monoclinic Li₄MnFe₃O₈ (C2/m) by r²SCAN+U => highest spin moment in any atom-centred sphere 3.98 μ_B
Zr2Co6B (Fm-3m) by r2SCAN meta-GGA => m(Zr) -0.23 μ_B, m(Co) 0.71 μ_B, m(B) -0.06 μ_B
monoclinic C₁₁H₁₂O₂S₂ (P2₁) by r²SCAN+rVV10 => average Bader volume per C atom 10.7 Å^3, average Bader volume per H atom 6.3 Å^3, average Bader volume per O atom 17.7 Å^3, average Bader volume per S atom 16.2 Å^3
monoclinic PaVCl₆ (C2/m) by r²SCAN+U+rVV10 => magnetization M 0.50 μB per atom